DFT results

DFT-HSE06 run on NiPt₇ (Fm3̄m, No. 225) (remark: doubtful: the run may have ended in a false, metastable or unconverged electronic or spin state) finished: volume = 14.8 Å³/atom
DFT-r2SCAN run on B5AlN4P2 (R3), -0.5% biaxial strain in the (0001) plane finished: volume = 8.9 Å³/atom
DFT-HSE06 run on Zr2CrMnCo2 (Cmcm), -3% biaxial strain in the (100) plane (remark: doubtful: it relaxed to a cell whose proportions differ from the given one's by over 8%) finished: volume = 15.9 Å³/atom
DFT-r2SCAN run on Ga₂GeMn₅ (I4̄m2, No. 119) (remark: not the ground state) finished: volume = 14.0 Å³/atom